PET-OMAD-S (machine-learned potential) run on In4PSb3 (space group R3m), -4.5% biaxial strain in the (0001) plane finished: volume = 30.3 Å³ per atom
r2SCAN run on hexagonal Cu3Ti (space group P6_3/mmc, hexagonal) finished: resistivity at 300 K = 44.6 μΩ cm